ScZrTe2 [P6_3/mmc]
functional: DFT (r2SCAN)
formation energy: -1.15 eV/atom

Tl2Mn3Se4 [C222]
functional: r2SCAN+rVV10
formation energy: -0.77 eV/atom

hafnium nitride iodide [Pmmn]
functional: r2SCAN+D4
formation energy: -1.69 eV/atom

Y3Cu3Sb4 [I-43d]
functional: DFT-PBE
formation energy: -0.74 eV/atom

Cs2AgNiF6 [Pmma]
functional: r2SCAN+U
formation energy: -2.33 eV/atom

RaBaFe4O8 [P-31m]
functional: r2SCAN+U
formation energy: -2.15 eV/atom

nickel indium sulfide [P-3m1]
functional: r2SCAN+rVV10
formation energy: -0.64 eV/atom

CsBaCl3 [Pnma]
functional: DFT-PBE
formation energy: -2.38 eV/atom